Computed values

PET-MAD-S 1.6 (machine-learned potential) run on Ag4CaP2 in No. 166 (remark: without LO-TO splitting) finished: highest optical phonon frequency at Γ = 245 cm^-1